Q: What does r2SCAN with HSE06 band edges give for a magnesium dopant on an aluminum site (MgAl) in ScAl₇N₈ in Cm (ordered alloy, Wyckoff position 2a, neighbors: 4 N, mean distance 1.91 Å, optimal growth conditions for incorporation on this site, element-referenced chemical potentials Mg: -0.85 eV, Al: -2.23 eV) (remark: the host itself is unstable; the chemical potentials are unsure; not checked against measurements)?
A: The defect formation energy ΔHD,q (q = +1, EF = EV) is 2.18 eV, the defect formation energy ΔHD,q (q = -1, EF = EV) is 2.94 eV and the defect formation energy E^f for a mid-gap Fermi level is 0.27 eV.